DFT results

[HSE06] tetragonal PtAg₅ (space group #123), neutral Ag vacancy (site 3 of 3), 24-atom cell, Pt-rich (remark: doubtful: it includes the strain energy of another functional's geometry): defect formation energy = 1.03 eV
[HSE06] tetragonal HfTa₂MoC₄ (space group #119), neutral Mo vacancy, 32-atom cell, from the pure elements (remark: doubtful: it includes the strain energy of another functional's geometry): defect formation energy = 3.14 eV
[r²SCAN] cubic ScCu₅ (space group #216), neutral Cu vacancy (16-fold site), 48-atom cell, Cu-rich (remark: doubtful: a label or description may not fit the structure that was computed): defect formation energy = 1.27 eV
[r²SCAN] Mo2AsP (space group P-6m2), neutral Mo-on-As antisite, 36-atom cell, from the pure elements: defect formation energy = 3.84 eV